Formula & System & Method & Average nearest-neighbor distance [angstrom] & Height difference Δz between the highest and lowest atoms [angstrom] & Lattice parameter a [angstrom] & b [angstrom] & Te–neighbour distance averaged over the 3 closest atoms [angstrom] \\
\hline
W2SnTe4Se2 & freestanding sheet & r2SCAN meta-GGA & 2.675 & 3.863 & 3.409 & 20.40 & 2.897 \\